{"formula": "SrSiAs2O8 (100)", "sg": "C2/m", "case": "3.9 Å thick layer", "xc": "r2SCAN+D4", "ionization potential [eV]": 6.30}